A substitutional O impurity at the N site (ON) (next to 2 Al, 3 In and 1 Sc) in AlIn3Sc2N6 (P2/m, No. 10) (1 of 12 replaced) was studied in hybrid DFT (HSE06) (remark: doubtful: it includes the strain energy of another functional's geometry), where its substitution energy equals -1.70 eV.
Within DFT-PBEsol, Co4Fe5Ge (100) (C2/m, No. 12) (5.7 Å thin film) is found to have a density of states within about 0.2 eV of the Fermi level of 0.943 states/eV per atom, a spin polarisation near the Fermi level of -54.51 % and a largest spin moment on one atom of 2.932 μB.
Within hybrid DFT (HSE06), YGd3O6 (R-3, No. 148) is found to have a calculated widest gap near the Fermi level of 5.459 eV, a calculated gap between filled and empty levels of 5.459 eV and a largest spin moment on one atom of 6.921 μB.
Within DFT-PBEsol, ordered Zr0.6Ti0.4N (I4/mmm, No. 139) is found to have a density of states within about 0.4 eV of the Fermi level of 0.400 states/eV per atom.
A neutral P self-interstitial (P_i) in Cu2MgCaP2 (P-3m1, No. 164) (simulation box of 24 atoms) was studied in r²SCAN+rVV10, where its density of states within about 0.4 eV of the Fermi level equals 0.245 states/eV per atom.
Within DFT (r2SCAN), MgScRhPt (P-42m) is found to have a density of states within about 0.4 eV of the Fermi level of 0.344 states/eV per atom.
Within r²SCAN+D3(BJ)-ATM, the (100) surface of ZrTiZnGa (I-4m2) (8.3 Å film) is found to have a work function of 3.97 eV.
A substitutional Pb impurity at the In site (PbIn) (site 2 of 6) in Al2In6P7Sb (R3m, No. 160) (1 of 18 replaced) was studied in SevenNet-0+D3(BJ) (machine-learned potential), where its substitution energy equals 1.11 eV.
Within WC, Cu3Au2 (0001) (R-3m, No. 166) (14.3 Å thin film) (remark: doubtful: it includes the strain energy of another functional's geometry) is found to have a surface energy of 1.39 J/m². In experiments on Cu0.6Au0.4 (alloy), the mean surface energy is 0.93 J/m² (1123 K).
TaCs2Br6 (110) (Fm-3m, No. 225) (7.5 Å thin film) was studied in r²SCAN+SOC, where its density of states within about 0.2 eV of the Fermi level equals 1.083 states/eV per atom.
Within DFT (r2SCAN), Al4Pd3AgMg2 (P1, No. 1) is found to have a density of 5.918 g/cm³, a mean distance to the nearest neighbour of 2.617 Å, a lattice constant a of 5.262 Å, a lattice constant b of 5.264 Å, a lattice constant c of 6.775 Å and a mean distance from Ag to its 11 nearest neighbours of 2.846 Å.
Cd2HgZn5S8 (Cm) was studied in DFT-PBEsol, where its bulk modulus equals 70 GPa.
Within WC, the (11-20) surface of RbScS2 (R-3m) (9.5 Å film) is found to have an electron affinity of 2.33 eV.
Within BEEF-vdW, a (10-11) film of Co6V7 (around 8 angstroms thick, outermost cobalt swapped out for rhodium) (remark: doubtful: the cells may differ in a second way, such as a distortion that only some of them made, so their differences needn't come from the stated change) is found to have a density of states within about 0.2 eV of the Fermi level of 1.333 states/eV per atom, a spin polarisation near the Fermi level of -6.20 % and a largest spin moment on one atom of 1.304 μB.
Within HSE12+SOC, a sheet of HgB2C8N8 (P-3m1, No. 164) (1 ML) is found to have a calculated band gap of 6.91 eV.
Within AM05, a neutral missing Sb atom (VSb) in Li4Cs2AsSb (Pmm2, No. 25) (32-atom supercell, referenced to the pure elements) (remark: doubtful: it includes the strain energy of another functional's geometry) is found to have a formation energy of 3.41 eV.
Within AM05, Zn3Cd2S4Se (100) (I-4m2, No. 119) (5.9 Å thin film) is found to have a calculated band gap of 2.06 eV.
A neutral Ga self-interstitial (Ga_i) in Al4GaIn2As7 (R3m, No. 160) (simulation box of 42 atoms) was studied in DFT (r2SCAN), where its largest shift of a host atom equals 0.375 Å.
The (010) surface of TlI3 (Pnma) (12.4 Å film) was studied in DFT-PBEsol, where its ionization energy equals 5.94 eV.
The (111) surface of L12 Fe3Ni (Pm-3m) (8.0 Å film) was studied in DFT-PBEsol, where its surface energy equals 2.57 J/m².
Sc6As2S (C2/m, No. 12) was studied in DFT-PBEsol, where its volume equals 19.7 Å³ per atom.
ordered Mg0.4Zn0.6Se (100) (I-4m2, No. 119) (8.1 Å thin film) was studied in r²SCAN+D3(BJ)-ATM, where its ionization energy equals 6.22 eV.
GaInCu2Se2Te2 (100) (C2, No. 5) (14.7 Å thin film) was studied in PBEsol+D3, where its electron affinity equals 3.79 eV.
Within DFT-PBEsol, the (110) surface of Heusler MnRu2Ga (Fm-3m) (8.4 Å film) (remark: not the ground state) is found to have a work function of 4.69 eV.